| Compound | Symmetry | Case | Method | Remark | Result |
|---|---|---|---|---|---|
| Ag₂SiSeTe₂ | No. 36 | - | DFT (LDA) | doubtful: it includes the strain energy of another functional's geometry | formation energy 0.0 eV/atom |
| wurtzite zinc oxide | - | phosphorus substituting for zinc, substituted fraction x = 1/24 | hybrid DFT (HSE06) | doubtful: it includes the strain energy of another functional's geometry | substitution energy 2.8 eV |
| MgZrAuAg | No. 216 | neutral vacancy on the zirconium sublattice, periodic cell with 32 atoms | rSCAN | - | density of states within about 0.4 eV of the Fermi level 0.537 states/eV per atom |
| NbAu₄ | - | (0001)-oriented slab, ~12 Å slab cut parallel to {111} of the cubic parent structure, with Ni occupying the outermost Au sites | PBEsol+SOC | doubtful | magnetic moment 0.2 μB/atom |